compound; symmetry; case; functional; remark; ΔE_sub [eV]
Ru; Fm-3m; Pt substituting for Ru, 1 in 27; MACE-MPA-0 (machine-learned potential); -; -0.3
Pd3Ni4Ge4Si; Fmm2; In substituting for Pd (site 1 of 2), 1 in 6; DFT (LDA); doubtful: it includes the strain energy of another functional's geometry; 1.3
orthorhombic SiGe; Imm2, #44; Sn replacing Ge (SnGe) (site 3 of 3), 1 in 15; PET-OMat-S (machine-learned potential); -; 0.4
orthorhombic WGe2; Immm, #71; Hf replacing W (HfW), under +0.8% of biaxial strain in the (100) plane, 1 in 9; DFT (r2SCAN); doubtful: it includes the strain energy of another functional's geometry; -1.3
YSc3B8; P6/mmm; S substituting for B (site 1 of 2), 1 in 16; DFT (r2SCAN); doubtful; 0.4
orthorhombic TaNbMo2P4; Amm2, #38; W replacing Mo (WMo) (site 1 of 2), 1 in 6; vdW-DF-cx; doubtful: it includes the strain energy of another functional's geometry; 0.4
Mg2Zn5O7; R3m; Ag substituting for Zn (site 5 of 5), 1 in 15; WC; doubtful: it includes the strain energy of another functional's geometry; 4.0
wolframite-type MnMoO4; P2/c, #13; In replacing Mn (InMn), 1 in 4; DFT-PBEsol; not the ground state; 0.5
CoAg; R-3m; Mg substituting for Ag, 1 in 16; DFT-PBEsol; -; -0.9
rhombohedral In2GaAlO6; R3, #146; Sn replacing Al (SnAl), 1 in 4; PBEsol+D3; doubtful: it includes the strain energy of another functional's geometry; 4.5
cubic Ta2Si; Fm-3m, #225; B replacing Si (BSi), 1 in 8; DFT-PBE; -; 0.0
trigonal HfZrTiN3; P3m1, #156; Mn replacing Ti (MnTi), 1 in 4; DFT-PBE; doubtful; 3.6